Calculations on Ba<sub>3</sub>InB<sub>3</sub>O<sub>9</sub> (R-3) with r²SCAN yield a shear modulus G of 41 GPa and an elastic modulus of 106 GPa.

Calculations on In2Si2O7 (C2/m) with G₀W₀@r²SCAN yield a minimum direct gap from r²SCAN-based G₀W₀ of 5.81 eV and a ΔE<sub>g</sub> (direct minus fundamental, G0W0 from r²SCAN) of 0.06 eV.